Calculated properties

| Compound | Symmetry | Case | Method | Result |
|---|---|---|---|---|
| monoclinic Ga<sub>4</sub>In<sub>2</sub>Te<sub>3</sub>S<sub>3</sub> | No. 8 | - | rVV10 | lowest optical phonon at the zone centre (negative if imaginary) 39.82 cm⁻¹ |
| Y3Zn9Al2 | C2/m | - | HSE06 hybrid DFT | density of states within about 0.4 eV of the Fermi level 0.372 states/eV per atom |
| tetragonal Al<sub>4</sub>Pt<sub>3</sub>IrY<sub>2</sub> | No. 115 | Ga<sub>Al</sub> (site 1 of 3), substituted fraction x = 1/16 | DFT (PBEsol) | substitution energy 0.4 eV |
| hexagonal Ta<sub>4</sub>C<sub>2</sub>SbAs | No. 187 | (11-20) surface plane, slab thickness = 6.6 Å | r²SCAN+SOC | density of states within about 0.2 eV of the Fermi level 0.518 states/eV per atom |
| orthorhombic TiZr<sub>2</sub>N | No. 71 | (010) surface plane, slab thickness = 4.1 Å | DFT (PBEsol) | work function 3.3 eV |
| cubic Fr<sub>2</sub>Se | No. 225 | (110) surface plane, slab thickness = 8.9 Å | HSE06 hybrid DFT | electron affinity 1.7 eV |
| Zr2Br3Cl3 | P-62m | neutral Zr-on-Br antisite, 24-atom cell, from the pure elements | rVV10 | formation energy 5.0 eV |
| monoclinic AuNiY | No. 14 | In<sub>Au</sub>, substituted fraction x = 1/8 | HSE06 hybrid DFT | density of states within about 0.4 eV of the Fermi level 0.487 states/eV per atom |
| Ba4CaTe5 | R-3m | - | r2SCAN meta-GGA | hole mass (harmonic mean over directions) 0.507 m_e |
| orthorhombic Rh<sub>2</sub>W | No. 62 | (010) surface plane, slab thickness = 8.7 Å | WC | density of states within about 0.2 eV of the Fermi level 0.980 states/eV per atom |
| tetragonal NiPd<sub>2</sub>Co<sub>2</sub>Fe<sub>5</sub> | No. 123 | - | DFT (PBEsol) | elastic constant C13 182.0 GPa; elastic constant C33 276.9 GPa; elastic constant C44 123.3 GPa; largest spin moment on one atom 2.807 μB; Poisson's ratio (Hill average) 0.317 |
| cubic RhLaBa<sub>2</sub>O<sub>6</sub> | No. 225 | - | DFT (PBEsol) | net magnetic moment 0.2 μB/atom |